Calculated properties

Q: What does r2SCAN+D3(BJ)-ATM give for the (110) Ru$_2$WZn surface (No. 123) (6.5 Å film)?
A: The surface energy is 2.8 J/m².

Q: What does r²SCAN give for Sn substituting for In in Sr3InO (Pm-3m) (1 in 7) (remark: doubtful: the average over energy may be far from the value at the Fermi level itself, and can even change the other way)?
A: The density of states within about 0.4 eV of the Fermi level is 0.582 states/eV per atom.

Q: What does r²SCAN give for B$_4$CoFe$_7$ (No. 38)?
A: The lattice constant a is 7.183 Å, the lattice constant b is 4.212 Å and the lattice constant c is 7.191 Å.

Task: estimate the SevenNet-0 (machine-learned potential) result for Ba3AuAg3 (C2/m).
Answer: formation energy -0.4 eV per atom

Q: What does SevenNet-0 (machine-learned potential) give for Co$_2$Cu$_3$Ni (No. 156)?
A: The shear modulus (Hill average) is 44.05 GPa, the Young's modulus (Hill average) is 121.1 GPa, the elastic constant C11 is 246.5 GPa, the elastic constant C12 is 154.4 GPa, the elastic constant C13 is 99.79 GPa and the elastic constant C33 is 254.0 GPa.

Task: estimate the HSE12s result for the (001) Ni$_5$PPt$_6$ surface (No. 71) (11.5 Å film) (remark: doubtful: it includes the strain energy of another functional's geometry).
Answer: surface energy 1.5 J/m²

Q: What does HSE give for the (010) HgMg$_2$S$_3$ surface (No. 43) (6.1 Å film)?
A: The electron affinity is 3.4 eV.

Q: What does r²SCAN give for a neutral Lu-on-Na antisite (site 1 of 2) in Na3LuCl6 (R-3) (30-atom cell) (remark: doubtful: two programs disagree under PBEsol)?
A: The largest spin moment on one atom is 0.653 μB.

Q: What does GGA-PBEsol give for AuBi$_2$Pt (No. 166)?
A: The formation energy is -0.1 eV per atom.

Q: What does GGA-PBEsol give for neutral antisite Pd on the Ir sublattice in IrNi$_2$PdSi$_2$ (No. 99) (24-atom cell, from the pure elements)?
A: The formation energy is -0.7 eV.

Q: What does HSE give for Bi at the S position in CdMgSSe (No. 26) (1 in 8)?
A: The theoretical gap between filled and empty levels is 0.978 eV, the net spin moment of the cell is 1 μB and the largest spin moment on one atom is 0.337 μB.

Task: estimate the rVV10 result for a freestanding sheet of NbS$_8$Sn$_3$ (No. 12) (1 layer) (remark: doubtful).
Answer: work function 5.9 eV